{"formula": "Sr4Cu2O7", "sg": "P21/c", "case": "temperature: 600, bands: hse06, doping: 19", "xc": "Boltzmann transport at a constant relaxation time (r2SCAN's bands fitted to HSE06's, with spin-orbit coupling)", "thermopower at 600 K for 10¹⁹ cm⁻³ hole doping within the constant scattering time approximation [μV K⁻¹]": 526, "transport effective mass at a hole density of 10¹⁹ cm⁻³ and 600 K [m_0]": 4.65, "p-type complexity factor N_v*K* at 600 K and p = 10¹⁹ cm⁻³": 0.5, "power factor S²σ at optimal hole doping at 600 K for a relaxation time of 10 fs [μW/(cm K²)]": 10.0, "p-type PF_max (best axis, 600 K, τ = 10 fs) [μW/(cm K²)]": 17.2, "p-type PF_best/PF_worst at 600 K and the optimal doping for the best axis": 2.9}